Calculated properties

We ran a mean-field microkinetic model on optB88-vdW//rev-vdW-DF2 (worse than guessing on published processes) on thermal ALD of Ru on Ru(0001) from RuH2(PF3)4, then (CH3)2NNH2 (doses: 10 Pa for 2 s then 100 Pa for 10 s, with 5 s purges) (remark: this model missed its lab check; unlimited, CVD-like growth from an endless supply of gas) and found that its net Ru loading per cycle at T = 300 °C is 0.43 atoms/nm² and its net Ru loading per cycle at T = 400 °C is 0.61 atoms/nm².